DFT results

Within LAK on r2SCAN geometries, an O atom (bonded to 2 In and 2 Ga; 3.07 Å from the defect) at interstitial H (charge +1; as a hydroxyl; nearest metals Ga at 2.5 Å, In at 2.6 Å, Ga at 2.7 Å, In at 2.9 Å and Ga at 2.9 Å) in amorphous In-Ga-Zn oxide (In:Ga:Zn = 2:3:1) (remark: such values missed their lab check; a learned potential made the glass) is found to have a C_Q (e²qQ/h) of ¹⁷O of 3.56 MHz.
Within LAK on r2SCAN geometries, an O atom (neighbours Ga at 1.86 Å (which has 4 O), Ga at 1.91 Å (5 O), In at 2.14 Å (6 O); 3.73 Å from the defect) at an O vacancy (charge +2; the missing O was bonded to 1 In and 2 Ga; nearest metals Ga at 2.5 Å, In at 2.7 Å, In at 3.4 Å, Ga at 3.6 Å and Ga at 3.7 Å) in amorphous In-Ga oxide (In:Ga = 1:5) (remark: such values missed their lab check; a learned potential made the glass; includes a lasting rearrangement of the glass) is found to have a C_Q (e²qQ/h) of ¹⁷O of 4.27 MHz and an electric field gradient asymmetry parameter of 0.29.
Within r2SCAN meta-GGA, an O atom (bonded to 2 Ga and 2 Zn; to 2 Ga and 1 Zn without the defect; 2.35 Å from the defect) at an O vacancy (charge 0; the missing O was bonded to 1 Ga and 3 Zn; nearest metals Zn at 1.6 Å, Ga at 1.6 Å, Zn at 2.4 Å, Zn at 2.4 Å and Ga at 3.2 Å) in amorphous Ga-Zn oxide (Ga:Zn = 1:5) (remark: such values missed their lab check; a learned potential made the glass) is found to have a C_Q (e²qQ/h) of ¹⁷O of -3.37 MHz and an electric field gradient asymmetry parameter of 0.54.
An O atom (bonded to 2 Ga and 1 Zn; 3.55 Å from the defect) at an O vacancy holding one H (charge -1; as H on metal; the missing O was bonded to 1 In, 1 Ga and 2 Zn; nearest metals Zn at 1.5 Å, Ga at 1.7 Å, Zn at 2.0 Å, In at 2.6 Å and Ga at 3.5 Å) in amorphous In-Ga-Zn-O (In:Ga:Zn = 1:3:6) was studied in LAK on r2SCAN geometries (remark: such values missed their lab check; a learned potential made the glass; metals trap two of the electrons, and in HSE06 such forms are almost never as stable as charge +1), where its C_Q (e²qQ/h) of ¹⁷O equals 4.54 MHz.
An O atom (bonded to 3 In; 3.85 Å from the defect) at an O vacancy (charge 0; the missing O was bonded to 3 In; nearest metals In at 1.9 Å, In at 2.0 Å, In at 2.3 Å, In at 2.5 Å and In at 3.4 Å) in amorphous form of In2O3 was studied in HSE06 on r2SCAN geometries (remark: such values missed their lab check; a learned potential made the glass; it may ionize in a larger cell; includes a lasting rearrangement of the glass), where its C_Q (e²qQ/h) of ¹⁷O equals 3.90 MHz.
Within HSE06 on r2SCAN geometries, an O atom (bonded to 2 In and 1 Ga; 3.89 Å from the defect) at an O vacancy holding one H (charge +1; as H on metal; the missing O was bonded to 1 In and 2 Ga; nearest metals Ga at 1.9 Å, Ga at 2.5 Å, In at 2.6 Å, In at 2.9 Å and Ga at 3.6 Å) in amorphous InGaO_x (In/Ga = 2/1) (remark: such values missed their lab check; a learned potential made the glass) is found to have a C_Q (e²qQ/h) of ¹⁷O of 5.82 MHz.
Within LAK on r2SCAN geometries, an O atom (bonded to 2 Ga and 1 Zn; 3.95 Å from the defect) at interstitial H (charge -1; as a hydroxyl; nearest metals Zn at 2.3 Å, Ga at 2.4 Å, Zn at 2.9 Å, Ga at 2.9 Å and Ga at 3.1 Å) in amorphous GaZnO_x (Ga/Zn = 2/1) (remark: such values missed their lab check; a learned potential made the glass; metals trap two of the electrons; includes a lasting rearrangement of the glass) is found to have a C_Q (e²qQ/h) of ¹⁷O of 5.42 MHz.
An O atom (bonded to 2 In and 2 Zn; 3.20 Å from the defect) at interstitial H (charge -1; as H on metal; nearest metals In at 1.9 Å, Zn at 2.0 Å, In at 2.2 Å, In at 3.2 Å and In at 3.2 Å) in amorphous InZnO_x (In/Zn = 1/2) was studied in r2SCAN meta-GGA (remark: such values missed their lab check; a learned potential made the glass; usually not the lowest form at this charge), where its C_Q (e²qQ/h) of ¹⁷O equals 2.18 MHz and its electric field gradient asymmetry parameter equals 0.79.
Within LAK on r2SCAN geometries, an O atom (bonded to 2 In and 2 Ga at 1.95 to 2.25 Å) in amorphous InGaO_x (In/Ga = 1/2) (quenched sample no. 6, free of defects) (remark: such values missed their lab check; a learned potential made the glass) is found to have a C_Q (e²qQ/h) of ¹⁷O of 2.59 MHz.
An O atom (bonded to 2 Ga and 1 Zn; 3.76 Å from the defect) at an O vacancy (charge 0; the missing O was bonded to 2 In and 2 Zn; nearest metals In at 1.6 Å, Zn at 1.8 Å, In at 2.3 Å, Zn at 2.5 Å and Zn at 3.4 Å) in amorphous In-Ga-Zn-O (In:Ga:Zn = 2:1:3) was studied in LAK on r2SCAN geometries (remark: such values missed their lab check; a learned potential made the glass), where its C_Q (e²qQ/h) of ¹⁷O equals -3.79 MHz.
Within LAK on r2SCAN geometries, an O atom (bonded to 3 In and 1 Zn; 3.17 Å from the defect) at an O vacancy (charge +2; the missing O was bonded to 3 In and 1 Zn; nearest metals Zn at 2.0 Å, In at 2.4 Å, In at 2.5 Å, In at 2.6 Å and In at 3.3 Å) in amorphous InZnO_x (In/Zn = 2/1) (remark: such values missed their lab check; a learned potential made the glass; the sign means little, as η is near 1) is found to have a C_Q (e²qQ/h) of ¹⁷O of 1.30 MHz.
Within r2SCAN meta-GGA, an O atom (bonded to 3 In; 3.25 Å from the defect) at an O vacancy holding two H (charge 0; as two H on metals; the missing O was bonded to 3 In and 1 Ga; nearest metals In at 2.1 Å, Ga at 2.2 Å, In at 2.4 Å, In at 2.4 Å and Ga at 3.7 Å) in amorphous In-Ga-Zn oxide (In:Ga:Zn = 3:2:1) (remark: such values missed their lab check; a learned potential made the glass) is found to have a C_Q (e²qQ/h) of ¹⁷O of 4.71 MHz and an electric field gradient asymmetry parameter of 0.47.